Within SevenNet-0 (machine-learned potential), hexagonal TaVN₂ (112̄0) in P6̄m2 (film thickness 5.7 Å) is found to have a surface energy of 1.71 J/m². Within PET-OMAD-S+D3(BJ) (machine-learned potential), Sn2GeSe6 in R-3 (remark: without LO-TO splitting) is found to have a highest zone-center phonon of 246 cm⁻¹.